Relaxed structures from a DFT study of a Si dangling bond (backed by two Si and one O) near the interface of Al2O3 on Si(001)

They can include metastable forms and reference structures, such as a clean host or a free molecule. Learned potentials proposed many of the starting structures, and made any amorphous part.

A reaction's end (Al54FH5O93Si104), relaxed in HSE06:
257
Lattice="10.8885 0 0 0 10.8885 0 0.0498 0.3116 31.9149" pbc="T T T"
O 1.427 4.31 0.122
O 4.007 7.095 0.149
Si 5.111 5.951 0.538
Si 6.017 10.425 0.501
Si 8.357 2.594 0.555
Si 0.182 5.339 0.554
Si 10.681 0.468 0.68
Si 3.003 8.241 0.746
Si 7.753 8.781 0.68
Si 2.566 3.324 0.758
Si 6.855 1.352 1.847
Si 1.449 1.58 1.923
Si 9.536 4.184 1.893
Si 1.349 6.978 1.853
Si 6.8 6.999 1.861
Si 9.495 9.735 1.919
Si 4.132 4.41 2.047
Si 4.296 9.692 1.99
Si 2.842 0.186 3.227
Si 5.519 2.859 3.174
Si 8.192 5.613 3.186
Si 0.026 8.351 3.209
Si 0.02 2.883 3.309
Si 8.198 0.17 3.366
Si 2.696 5.7 3.354
Si 5.53 8.298 3.378
Si 4.151 1.56 4.608
Si 6.854 4.238 4.567
Si 9.549 6.982 4.58
Si 1.423 9.711 4.563
Si 9.575 1.533 4.683
Si 1.378 4.266 4.659
Si 4.104 6.999 4.698
Si 6.873 9.668 4.715
Si 0.072 0.156 5.971
Si 5.487 0.184 5.998
Si 2.768 2.895 5.977
Si 8.204 2.918 5.989
Si 0.018 5.637 5.983
Si 5.488 5.587 5.961
Si 8.237 8.309 6.024
Si 2.748 8.376 5.999
Si 1.413 1.522 7.343
Si 4.132 4.249 7.332
Si 6.845 6.945 7.346
Si 1.399 6.992 7.346
Si 9.608 9.692 7.343
Si 6.856 1.543 7.356
Si 9.562 4.271 7.354
Si 4.116 9.714 7.36
Si 2.756 0.167 8.72
Si 8.24 0.168 8.692
Si 0.037 2.885 8.694
Si 5.483 2.906 8.699
Si 2.779 5.616 8.684
Si 8.209 5.613 8.722
Si 0.057 8.349 8.714
Si 5.486 8.329 8.694
Si 4.127 1.534 10.041
Si 1.41 4.252 10.033
Si 6.874 9.687 10.04
Si 9.576 1.525 10.09
Si 6.851 4.248 10.071
Si 4.139 6.961 10.07
Si 9.572 7.003 10.055
Si 1.399 9.695 10.098
Si 5.529 0.196 11.363
Si 2.751 2.869 11.389
Si 8.181 2.875 11.44
Si 0.051 5.633 11.368
Si 5.539 5.63 11.442
Si 2.766 8.312 11.423
Si 8.217 8.339 11.44
Si 0.035 0.158 11.476
Si 4.168 4.195 12.695
Si 9.547 4.307 12.704
Si 4.192 9.703 12.67
Si 1.411 1.536 12.811
Si 6.836 1.5 12.836
Si 1.388 6.948 12.782
Si 6.91 6.981 12.853
Si 9.528 9.698 12.851
Si 2.827 5.534 14.008
Si 10.846 2.956 14.054
Si 5.534 8.435 14.099
Si 2.866 11.008 14.057
Si 5.456 2.879 14.165
Si 8.282 5.585 14.223
Si 10.884 8.289 14.163
Si 8.156 0.162 14.269
Si 4.161 6.98 15.259
Si 1.444 4.203 15.359
Si 1.452 9.683 15.357
Si 9.504 1.668 15.514
Si 6.842 4.207 15.532
Si 4.108 1.489 15.556
Si 9.606 6.954 15.679
Si 6.776 9.697 15.708
Si 0.473 0.616 16.392
Si 2.16 2.295 16.561
Si 5.705 5.915 16.642
Si 2.68 8.143 16.612
Si 0.523 5.814 16.756
Si 7.962 2.732 17.041
Si 7.983 8.115 17.018
Si 5.605 0.444 17.085
O 1.573 7.029 17.137
O 6.86 6.927 17.271
O 6.977 1.388 17.501
H 0.162 0.324 17.82
H 4.929 5.363 17.768
O 3.594 8.711 17.8
O 2.177 2.36 18.222
O 0.445 5.05 18.203
O 8.527 8.764 18.384
O 8.295 3.345 18.471
O 5.204 0.383 18.718
Al 1.058 3.626 19.248
Al 1.609 0.852 19.281
O 1.48 10.032 19.284
Al 7.031 0.885 19.404
Al 3.731 8.257 19.456
O 8.787 0.602 19.605
O 2.492 4.664 19.615
O 5.428 7.598 19.625
O 0.344 2.049 19.682
O 5.397 4.697 19.829
Al 1.157 6.042 19.76
O 7.915 5.6 19.865
Al 8.648 9.627 19.93
O 2.243 7.471 19.997
Al 7.646 3.764 20.147
Al 6.254 6.138 20.063
O 10.689 7.198 20.098
O 6.586 2.293 20.308
O 6.911 10.158 20.301
Al 4.446 0.213 20.402
Al 0.854 8.777 20.355
O 2.899 1.051 20.495
Al 9.838 1.588 20.631
Al 3.897 4.419 20.592
O 0.263 4.67 20.569
Al 9.121 6.617 20.706
O 4.288 9.407 20.679
O 10.165 9.614 20.811
Al 6.024 8.719 20.962
O 8.076 8.094 21.079
O 9.074 3.116 21.162
O 4.136 3.02 21.634
O 6.117 6.586 21.807
O 5.239 0.723 21.909
O 10.624 0.915 22.04
O 3.412 5.481 22.025
Al 2.811 1.895 22.055
Al 5.857 2.49 22.062
O 6.936 4.04 22.052
Al 10.445 4.422 22.147
O 1.376 9.194 22.114
O 9.09 5.676 22.232
O 1.531 3.107 22.379
Al 10.643 10.021 22.518
O 6.217 9.128 22.727
Al 4.662 6.449 22.768
O 7.369 1.658 22.906
Al 8.209 8.428 22.883
Al 6.67 10.92 22.902
Al 8.332 3.106 22.966
Al 2.177 4.628 22.993
O 0.724 5.591 23.055
Al 7.225 5.558 23.1
O 9.997 8.288 23.184
O 8.352 10.201 23.24
O 2.176 0.879 23.327
O 3.988 7.952 23.255
O 10.078 3.149 23.439
Al 2.431 8.752 23.407
Al 0.434 1.786 23.514
Al 10.909 6.976 23.949
O 5.294 2.72 23.965
O 5.489 5.549 24.002
O 7.656 7.135 23.954
O 10.744 10.81 24.24
O 7.968 4.336 24.301
Al 4.984 9.166 24.27
O 2.984 4.125 24.454
O 5.735 10.815 24.488
O 1.473 7.824 24.572
Al 4.749 4.184 24.716
O 3.209 9.744 24.71
Al 9.131 10.466 24.827
Al 2.162 0.428 25.084
Al 5.09 1.411 25.085
O 1.058 2.032 25.302
O 10.274 6.134 25.361
Al 8.882 5.052 25.585
Al 7.397 7.665 25.641
O 5.709 8.279 25.641
O 3.461 1.557 25.687
O 8.551 9.029 25.683
Al 2.345 3.119 25.875
O 8.547 0.584 26.174
Al 2.009 8.418 26.196
O 7.724 6.08 26.428
O 1.457 10.203 26.434
O 4.492 4.31 26.492
O 5.884 1.997 26.561
O 1.856 4.852 26.625
O 9.871 4.21 26.808
O 3.475 7.41 26.753
Al 0.279 5.722 26.932
Al 3.412 5.678 27.079
Al 7.359 1.349 27.176
O 0.814 7.497 27.181
Al 8.236 9.737 27.341
Al 5.193 8.085 27.414
Al 4.735 2.828 27.696
O 7.26 8.265 27.66
Al 0.425 10.859 27.732
O 2.775 2.834 27.767
O 9.95 9.712 27.919
Al 9.665 2.968 27.988
O 7.958 2.632 28.17
Al 7.617 6.565 28.152
O 7.073 10.862 28.21
O 10.601 1.507 28.324
O 5.658 6.514 28.252
O 4.709 9.389 28.396
O 9.443 6.86 28.499
Al 10.633 8.119 28.454
O 0.51 5.206 28.695
O 4.467 1.313 28.768
Al 1.913 4.169 28.811
O 3.327 5.26 28.849
O 1.782 10.931 28.95
O 5.614 3.761 28.965
Al 2.74 1.513 29.053
Al 5.486 10.721 29.117
O 7.961 5.218 29.288
Al 5.009 5.379 29.427
Al 7.3 3.625 29.529
Al 9.812 5.399 29.615
O 9.874 3.499 29.678
O 1.608 2.702 29.88
O 0.502 8.573 29.88
Al 10.838 2.069 30.155
Al 1.339 9.924 30.375
O 5.754 10.871 30.839
O 0.353 0.428 31.033
O 5.532 5.605 31.039
H 3.266 0.535 31.064
H 3.281 1.285 31.113
O 7.529 3.175 31.165
O 10.265 6.013 31.172
H 8.235 8.711 31.219
F 3.576 3.206 31.437
O 2.533 9.55 31.514
O 9.777 2.009 31.9
